Computed values

We ran r2SCAN on Rh3Zn2Si2 (R-3m) and found that its stiffness coefficient c11 is 287 GPa, its stiffness coefficient c12 is 163 GPa, its stiffness coefficient c13 is 122 GPa, its stiffness coefficient c33 is 233 GPa, its stiffness coefficient c44 is 47.5 GPa and its stiffness coefficient c14 is -2.7 GPa.
When Sr2PdCuN (P4/mmm) is calculated with r2SCAN, the stiffness coefficient c11 is 123 GPa, the stiffness coefficient c12 is 32.0 GPa, the stiffness coefficient c13 is 30.2 GPa, the stiffness coefficient c33 is 185 GPa, the stiffness coefficient c44 is 24.5 GPa and the stiffness coefficient c66 is 35.6 GPa.
When cubic NbK₆As₃O (P2₁3) is calculated with r²SCAN+rVV10, the stiffness coefficient c11 is 36.4 GPa, the stiffness coefficient c12 is 15.5 GPa and the stiffness coefficient c44 is 13.6 GPa.
When hilgardite-1A (Ca2B5O9Cl·H2O) (P1) is calculated with r2SCAN, the stiffness coefficient c45 is -0.4 GPa, the stiffness coefficient c46 is -1.2 GPa and the stiffness coefficient c56 is 2.9 GPa.
We ran r²SCAN+rVV10 on triclinic C₁₈H₁₂N₆NiS₄ (P1̄) and found that its stiffness coefficient c24 is -3.8 GPa, its stiffness coefficient c25 is 0.1 GPa, its stiffness coefficient c26 is 1.7 GPa, its stiffness coefficient c34 is -0.3 GPa, its stiffness coefficient c35 is 2.0 GPa and its stiffness coefficient c36 is -0.3 GPa.
We ran r2SCAN on rhombohedral Pt₆Sr₂BP (R3̄m) and found that its stiffness coefficient c11 is 170 GPa, its stiffness coefficient c12 is 106 GPa, its stiffness coefficient c13 is 144 GPa, its stiffness coefficient c33 is 193 GPa, its stiffness coefficient c44 is 52.5 GPa and its stiffness coefficient c14 is -18.0 GPa.
We ran r2SCAN on orthorhombic Ir₂CrMo (Pmm2) and found that its stiffness coefficient c44 is 128 GPa, its stiffness coefficient c55 is 137 GPa and its stiffness coefficient c66 is 156 GPa.
We ran r²SCAN+U on orthorhombic CrScZnO₄ (Imma) and found that its stiffness coefficient c11 is 274 GPa, its stiffness coefficient c12 is 105 GPa, its stiffness coefficient c13 is 135 GPa, its stiffness coefficient c22 is 308 GPa, its stiffness coefficient c23 is 140 GPa and its stiffness coefficient c33 is 258 GPa.
We ran r2SCAN on trigonal Cu₃MgSc₂ (P3̄m1) and found that its stiffness coefficient c11 is 152 GPa, its stiffness coefficient c12 is 64.4 GPa, its stiffness coefficient c13 is 51.8 GPa, its stiffness coefficient c33 is 163 GPa, its stiffness coefficient c44 is 39.7 GPa and its stiffness coefficient c14 is 11.2 GPa.
When HfTi2Pd4As4 (Pm) is calculated with r2SCAN, the stiffness coefficient c46 is 0.4 GPa.
We ran r²SCAN+rVV10 on NbSeI (R3m) and found that its stiffness coefficient c11 is 85.1 GPa, its stiffness coefficient c12 is 27.8 GPa, its stiffness coefficient c13 is 23.7 GPa, its stiffness coefficient c33 is 93.0 GPa, its stiffness coefficient c44 is 25.9 GPa and its stiffness coefficient c14 is 4.8 GPa.
We ran r2SCAN on orthorhombic Zr₃GeO (Cmcm) and found that its stiffness coefficient c44 is 74.6 GPa, its stiffness coefficient c55 is 103 GPa and its stiffness coefficient c66 is 116 GPa.
When orthorhombic Pt₅Mg₃ (Cmmm) is calculated with r2SCAN, the stiffness coefficient c11 is 213 GPa, the stiffness coefficient c12 is 148 GPa, the stiffness coefficient c13 is 130 GPa, the stiffness coefficient c22 is 241 GPa, the stiffness coefficient c23 is 135 GPa and the stiffness coefficient c33 is 242 GPa.
When PdPt3Zn4 (I4/mmm) is calculated with r2SCAN, the stiffness coefficient c11 is 269 GPa, the stiffness coefficient c12 is 147 GPa, the stiffness coefficient c13 is 159 GPa, the stiffness coefficient c33 is 226 GPa, the stiffness coefficient c44 is 86.9 GPa and the stiffness coefficient c66 is 99.7 GPa.
We ran r2SCAN on orthorhombic Rh₃HfSc₂ (Cmmm) and found that its stiffness coefficient c11 is 215 GPa, its stiffness coefficient c12 is 93.2 GPa, its stiffness coefficient c13 is 157 GPa, its stiffness coefficient c22 is 210 GPa, its stiffness coefficient c23 is 159 GPa and its stiffness coefficient c33 is 179 GPa.
We ran r²SCAN+U on triclinic CaV₂P₄O₁₄ (P1̄) and found that its stiffness coefficient c24 is -1.9 GPa, its stiffness coefficient c25 is -32.4 GPa, its stiffness coefficient c26 is 0.2 GPa, its stiffness coefficient c34 is -11.1 GPa, its stiffness coefficient c35 is -12.8 GPa and its stiffness coefficient c36 is 18.2 GPa.